First-principles data

| Crystal | Space group | Functional | Near-Fermi-level density of states (DOS, window half-width ≈ 0.2 eV) [states/eV per atom] | Fermi-surface average of vF [10⁵ m/s] |
|---|---|---|---|---|
| orthorhombic CuV2 | Fmmm | HSE06 | 0.549 | 4.435 |